First-principles data

We ran HSE06 on Tl2CuCl2F2 in Cmce and found that its calculated smallest valence-to-conduction band separation at the same k-point is 2.62 eV and its calculated energy gap including spin-orbit interaction is 2.57 eV.
We ran HSE06 on Na2LiP in P63/mmc and found that its calculated smallest valence-to-conduction band separation at the same k-point is 1.54 eV and its calculated energy gap including spin-orbit interaction is 1.52 eV.